r2SCAN run on Sr4CaAl9 (#166) finished: density of states within about 0.4 eV of the Fermi level = 0.409 states/eV per atom
vdW-DF-cx run on Ba4AuGa (#123) finished: density of states within about 0.4 eV of the Fermi level = 0.889 states/eV per atom
SG4 run on MgIn9Ga2 (#123), neutral argon at an interstitial site (Ar_i), 24-atom cell finished: density of states within about 0.4 eV of the Fermi level = 0.401 states/eV per atom
WC run on CsCl-type ruthenium aluminide, substitutional rhenium on the ruthenium site (Re_Ru), 1 in 16 finished: density of states within about 0.4 eV of the Fermi level = 0.724 states/eV per atom
optB86b-vdW+SOC run on wolframite-type iron(II) molybdate (#13) finished: density of states within about 0.4 eV of the Fermi level = 0.514 states/eV per atom, largest spin moment on one atom = 3.532 μB, largest orbital moment on one atom, in size = 0.077 μB
optB86b-vdW run on Ca2Ir3Si (#166), neutral iridium vacancy (V_Ir), 24-atom cell finished: density of states within about 0.4 eV of the Fermi level = 0.574 states/eV per atom
r2SCAN+D3(BJ) run on SrMg6Au4 (#187), neutral magnesium vacancy (V_Mg) (11-fold site), 33-atom cell finished: density of states within about 0.4 eV of the Fermi level = 0.394 states/eV per atom
HISS run on HgGeTe (P3m1), neutral Hg vacancy, 27-atom cell finished: density of states within about 0.4 eV of the Fermi level = 0.080 states/eV per atom
PBEsol run on WSTe (#216) finished: density of states within about 0.4 eV of the Fermi level = 0.632 states/eV per atom
PBEsol run on Hf4TiC2N3 (#71), substitutional phosphorus on the carbon site (P_C), 1 in 6 finished: density of states within about 0.4 eV of the Fermi level = 0.324 states/eV per atom
r2SCAN run on VPt4 (#12), substitutional tungsten on the vanadium site (W_V), 1 in 6 finished: density of states within about 0.4 eV of the Fermi level = 1.043 states/eV per atom
r2SCAN+rVV10 run on Mg3Ru2Ga3 (#189), substitutional platinum on the ruthenium site (Pt_Ru), 1 in 6 finished: density of states within about 0.4 eV of the Fermi level = 0.436 states/eV per atom
BLYP run on AgCu2I4 (#82), neutral antisite silver on the copper sublattice (Ag_Cu) (site 2 of 2), 35-atom cell finished: density of states within about 0.4 eV of the Fermi level = 0.750 states/eV per atom
LDA run on Ru4Cu3O12 (Im-3), S substituting for O, 1 in 24 finished: density of states within about 0.4 eV of the Fermi level = 0.729 states/eV per atom
r2SCAN+D4 run on Ba6NO3F2 (#12), neutral oxygen vacancy (V_O) (site 1 of 2), 36-atom cell finished: density of states within about 0.4 eV of the Fermi level = 0.259 states/eV per atom
BEEF-vdW run on YScRhPt (#99), neutral antisite yttrium on the scandium sublattice (Y_Sc), 32-atom cell finished: density of states within about 0.4 eV of the Fermi level = 0.576 states/eV per atom
HSE12s run on NbCo4Al (F-43m), Ge substituting for Al, 1 in 4 finished: density of states within about 0.4 eV of the Fermi level = 0.173 states/eV per atom, spin polarisation near the Fermi level = -3.05 %, net spin moment of the cell = 23.46 μB, largest spin moment on one atom = 2.237 μB
r2SCAN+D3(BJ) run on W3VS7Te (P3m1), Ga substituting for W (site 1 of 3), 1 in 12 finished: density of states within about 0.4 eV of the Fermi level = 0.205 states/eV per atom, spin polarisation near the Fermi level = -14.71 %, net spin moment of the cell = 3.947 μB, largest spin moment on one atom = 1.044 μB
HSE06 run on Sn3Ge2Si7 (#8), substitutional aluminum on the tin site (Al_Sn) (next to 3 Si and 1 Sn), 16.7% Al finished: density of states within about 0.4 eV of the Fermi level = 0.083 states/eV per atom
WC run on BaMgCu (#129) (remark: doubtful: it relaxed to a cell whose proportions differ from the given one's by over 8%) finished: density of states within about 0.4 eV of the Fermi level = 0.711 states/eV per atom
r2SCAN+rVV10 run on La2RhNi3Si4 (#115), neutral lanthanum self-interstitial (La_i), 30-atom cell finished: density of states within about 0.4 eV of the Fermi level = 0.452 states/eV per atom
r2SCAN+rVV10 run on Ti2TaSn (#131), substitutional zirconium on the titanium site (Zr_Ti), 1 in 16 finished: density of states within about 0.4 eV of the Fermi level = 1.308 states/eV per atom
PBEsol run on GdV4Mn3O12 (Im-3) finished: density of states within about 0.4 eV of the Fermi level = 0.777 states/eV per atom, spin polarisation near the Fermi level = 2.33 %, largest spin moment on one atom = 6.909 μB
BEEF-vdW run on PdTl2 (#140), substitutional lithium on the palladium site (Li_Pd), 1 in 8 finished: density of states within about 0.4 eV of the Fermi level = 0.418 states/eV per atom